gas-phase ligand-exchange reaction Hf(CH3)3I + Al(CH3)3 → Hf(CH3)4 + Al(CH3)2I
functional: ωB97X-D3(BJ)
Hf–C internuclear separation for the new bond in the first-listed product: 2.22 Å
BO_Mayer(Hf–C) of the new bond in product 1: 1.01
Hirshfeld charge of Hf in the first product: 0.80 e
Al–I internuclear separation for the new bond in the second-listed product: 2.47 Å
MBO of the newly formed Al–I bond in product 2: 1.13
Hirshfeld charge of the aluminum atom in the second product: 0.53 e

the gas-phase reaction Hf(CH3O)(MeCp)2(CH3) + cyclo[CH2SiH2CH2SiH2] → Hf(CH2SiH2CH2SiH2(cyclo[CHCHCHCHC(CH3)]))(CH3O)(MeCp)(CH3), second reactant: a molecular model of a carbosilane ring of two Si; surface modeled: a low-k organosilicate
functional: ωB97X-D3(BJ)
length of the reacting Hf–C bond in the first reactant: 2.50 Å
first-reactant Mayer bond order for the Hf–C bond that undergoes reaction: 1.63
first reactant's Hirshfeld charge on hafnium: 0.56 e
internuclear distance of the reacting Si–C bond in the second reactant: 1.89 Å
Mayer bond order of the second reactant's reacting silicon–carbon bond: 1.03
Hirshfeld partial charge on Si at the reaction site of the second reactant: 0.34 e